Simulation summary

MgSrZn (space group P4/nmm); r2SCAN; volume: 28.1 Å^3/atom
FeNiPd (space group I4mm); HSE06; volume: 13.0 Å^3/atom
Mg4SbSn (space group P4/mmm); HSE06; volume: 26.2 Å^3/atom
L11 PtCu (space group R-3m), +1.5% biaxial strain in the (11-20) plane; MS1; volume: 13.5 Å^3/atom
Al3GaLuTi2 (space group Fmm2); r2SCAN+SOC; volume: 17.6 Å^3/atom
AlBNP (space group P3m1), 10 GPa; LDA; volume: 10.7 Å^3/atom
GaBAsSb (space group I212121); r2SCAN; volume: 20.3 Å^3/atom
CuFe2MnNi6Pt2 (space group I4mm); r2SCAN; volume: 12.0 Å^3/atom